First-principles data

Sc3Rh2Ag (P4/mmm)
functional: r2SCAN+rVV10
formation energy: -0.8 eV per atom

In2LuAlSe4S2 (P1)
functional: r²SCAN
formation energy: -1.1 eV per atom

CsTlLi2Sn2S4 (Cm)
functional: PBEsol
formation energy: -0.8 eV per atom

BaIn4Bi2 (C2/m)
functional: r²SCAN
formation energy: -0.3 eV per atom